Simulation summary

When orthorhombic PbCsI2Br in Pmmm, No. 47 (Pmmm initial structure) is calculated with revPBE, the computed VBM–CBM gap is 2.1 eV.